DFT results

| formula | system | theory | remark | result |
|---|---|---|---|---|
| perovskite LaScO3 | (111) film at -2% biaxial strain, space group P21/c | r2SCAN+rVV10 | not checked against measurements | strain energy relative to the stress-free cell 44.0 meV per formula unit; mean in-plane stress (positive if tensile) -6.0 GPa |
| the aqueous equilibrium [Ni(H2O)6]²⁺ + CH4N2S ⇌ [Ni(CH4N2S)(H2O)5]²⁺ + H2O | ligand, in any protonation state: thiourea | ωB97M-V/SMD//B3LYP-D4 with no outer waters | this method missed its lab check; the method's mean absolute error on like measurements is 8.1 log units | log10 of the binding constant at 25 °C 0.7; standard Gibbs energy of reaction at 25 °C -3.7 kJ/mol |
| gas-phase reaction HfCp2Cl2 + SiH3NHSiH3 → Hf(N(SiH3)2)CpCl2 + CpH | second reactant: a molecular model of an imide bridge; surface modeled: silicon nitride | ωB97X-D3(BJ) | - | activation entropy at 298 K and 1 bar (from separated reactants, singlet path) -211.1 J/(mol K); zero-point contribution to the activation enthalpy (from separated reactants, singlet path) -7.1 kJ/mol |
| rutile cell of 8 TiO2 formula units in which 2 La and 1 Mo occupy Ti sites | most stable of the configurations tested, unstressed, P1 space group | HSE06 on r2SCAN+rVV10 geometries | not checked against measurements; the rutile cell is partly reconstructed | computed band gap 3.8 eV |
| isolated neutral Al–Cr atom pair | lowest electronic state found, relative to the separated-atom limit | scalar-relativistic MP2 | not checked against measurements | interaction energy (2.4 Å apart) -0.644 eV |
| isolated neutral C–I atom pair | unrestricted formalism, lowest electronic state obtained | scalar-relativistic r2SCAN | - | net number of unpaired spins (0.5 Å apart) 3; net number of unpaired spins (0.6 Å apart) 3; net number of unpaired spins (0.7 Å apart) 1; net number of unpaired spins (0.8 Å apart) 3; net number of unpaired spins (0.9 Å apart) 3; net number of unpaired spins (1 Å apart) 3 |
| hydroxylated monoclinic ZrO2(-111), with 4.5 bridging OH per nm² | bis(cyclopentadienyl)ruthenium adsorbed, 1.33 nm² cell | transition-state theory on optB88-vdW//r2SCAN+rVV10 | not checked against measurements | Arrhenius activation energy of molecular desorption (250 °C) 0.78 eV; log10 of the rate constant of molecular desorption in s⁻¹ (150 °C) 7.3; log10 of the rate constant of molecular desorption in s⁻¹ (250 °C) 9.1; log10 of the rate constant of molecular desorption in s⁻¹ (350 °C) 10.3; log10 of the rate constant of molecular desorption in s⁻¹ (450 °C) 11.1 |
| wurtzite AlN with Mg on 8.33% of the cation sites and Ti on 8.33% of the cation sites | (0001) film at 0% biaxial strain, one quasi-random Al40Mg4Ti4N48 cell, single domain | PBEsol | not checked against measurements | elastic constant C11 342 GPa; elastic constant C12 138 GPa; elastic constant C13 115 GPa; elastic constant C33 285 GPa; elastic constant C44 102 GPa |